r2SCAN meta-GGA gives Ir4Zn5Ga in C2/m an Ir 5d projected DOS at the Fermi level (states/eV per Ir atom) of 0.31, a Zn 3d projected DOS at the Fermi level (states/eV per Zn atom) of 0.012, a Ga 4s projected DOS at the Fermi level (states/eV per Ga atom) of 0.024 and a Ga 4p projected DOS at the Fermi level (states/eV per Ga atom) of 0.23. r2SCAN meta-GGA predicts that Ca5Ag2Au in I4/mcm, no. 140 has a Ca 3d projected DOS at the Fermi level (states/eV per Ca atom) of 0.55, an Ag 4d projected DOS at the Fermi level (states/eV per Ag atom) of 0.030 and an Au 5d projected DOS at the Fermi level (states/eV per Au atom) of 0.043. r2SCAN meta-GGA gives LaNiCu2 in R3m, no. 160 a La 5d projected DOS at the Fermi level (states/eV per La atom) of 0.65, a La 4f projected DOS at the Fermi level (states/eV per La atom) of 0.058, a Ni 3d projected DOS at the Fermi level (states/eV per Ni atom) of 0.48 and a Cu 3d projected DOS at the Fermi level (states/eV per Cu atom) of 0.12. r2SCAN meta-GGA gives V2CrPt9 in P4/mmm, no. 123 a V 3d projected DOS at the Fermi level (states/eV per V atom) of 1.30, a Cr 3d projected DOS at the Fermi level (states/eV per Cr atom) of 0.86 and a Pt 5d projected DOS at the Fermi level (states/eV per Pt atom) of 0.76. r2SCAN meta-GGA gives Y2Ga2Ge in C2/m an Y 4d projected DOS at the Fermi level (states/eV per Y atom) of 0.69, a Ga 4s projected DOS at the Fermi level (states/eV per Ga atom) of 0.020, a Ga 4p projected DOS at the Fermi level (states/eV per Ga atom) of 0.25, a Ge 4s projected DOS at the Fermi level (states/eV per Ge atom) of 0.030 and a Ge 4p projected DOS at the Fermi level (states/eV per Ge atom) of 0.13. r2SCAN meta-GGA gives MnFeZn2 in Cmmm a Mn 3d projected DOS at the Fermi level (states/eV per Mn atom) of 0.76, a Fe 3d projected DOS at the Fermi level (states/eV per Fe atom) of 0.83 and a Zn 3d projected DOS at the Fermi level (states/eV per Zn atom) of 0.012. r2SCAN meta-GGA gives Pd2PtSn4 in R-3m, no. 166 a Pd 4d projected DOS at the Fermi level (states/eV per Pd atom) of 0.18, a Pt 5d projected DOS at the Fermi level (states/eV per Pt atom) of 0.22, a Sn 5s projected DOS at the Fermi level (states/eV per Sn atom) of 0.075 and a Sn 5p projected DOS at the Fermi level (states/eV per Sn atom) of 0.31. r2SCAN meta-GGA predicts that Ba2Sr2Sn15 in R-3m, no. 166 has a Ba 5d projected DOS at the Fermi level (states/eV per Ba atom) of 0.49, a Sr 4d projected DOS at the Fermi level (states/eV per Sr atom) of 0.40, a Sn 5s projected DOS at the Fermi level (states/eV per Sn atom) of 0.096 and a Sn 5p projected DOS at the Fermi level (states/eV per Sn atom) of 0.46. r2SCAN meta-GGA predicts that Ca5MgAg4 in P4/mmm, no. 123 has a Ca 3d projected DOS at the Fermi level (states/eV per Ca atom) of 0.97 and an Ag 4d projected DOS at the Fermi level (states/eV per Ag atom) of 0.034. r2SCAN+U predicts that NiPtO4 in Cmmm, no. 65 has a Ni 3d projected DOS at the Fermi level (states/eV per Ni atom) of 0.053, a Pt 5d projected DOS at the Fermi level (states/eV per Pt atom) of 0.052 and an O 2p projected DOS at the Fermi level (states/eV per O atom) of 0.051. r2SCAN+rVV10 gives La3CSb in Pm-3m, no. 221 a La 5d projected DOS at the Fermi level (states/eV per La atom) of 0.87, a La 4f projected DOS at the Fermi level (states/eV per La atom) of 0.13, a C 2p projected DOS at the Fermi level (states/eV per C atom) of 0.23, a Sb 5s projected DOS at the Fermi level (states/eV per Sb atom) of 0.011 and a Sb 5p projected DOS at the Fermi level (states/eV per Sb atom) of 0.096. r2SCAN meta-GGA gives Y6Cu2Au in Immm, no. 71 an Y 4d projected DOS at the Fermi level (states/eV per Y atom) of 0.88, a Cu 3d projected DOS at the Fermi level (states/eV per Cu atom) of 0.070 and an Au 5d projected DOS at the Fermi level (states/eV per Au atom) of 0.10. r2SCAN meta-GGA gives Ba3LaO4 in I4/mmm a Ba 5d projected DOS at the Fermi level (states/eV per Ba atom) of 0.39, a La 5d projected DOS at the Fermi level (states/eV per La atom) of 0.47, a La 4f projected DOS at the Fermi level (states/eV per La atom) of 0.081 and an O 2p projected DOS at the Fermi level (states/eV per O atom) of 0.024. r2SCAN meta-GGA gives WMnIr6 in P4/mmm, no. 123 a W 5d projected DOS at the Fermi level (states/eV per W atom) of 0.28, a Mn 3d projected DOS at the Fermi level (states/eV per Mn atom) of 0.41 and an Ir 5d projected DOS at the Fermi level (states/eV per Ir atom) of 0.57. r2SCAN meta-GGA gives Ti2RhCu in P4/mmm, no. 123 a Ti 3d projected DOS at the Fermi level (states/eV per Ti atom) of 0.87, a Rh 4d projected DOS at the Fermi level (states/eV per Rh atom) of 0.19 and a Cu 3d projected DOS at the Fermi level (states/eV per Cu atom) of 0.16. r2SCAN meta-GGA gives ZnSiP in C2/m, no. 12 a Zn 3d projected DOS at the Fermi level (states/eV per Zn atom) of 0.001, a Si 3p projected DOS at the Fermi level (states/eV per Si atom) of 0.007 and a P 3p projected DOS at the Fermi level (states/eV per P atom) of 0.010.